Calculated properties

[DFT (r2SCAN)] Pd₃Au₂In₂ [C2/m, #12]: mean atomic volume = 17 Å3/atom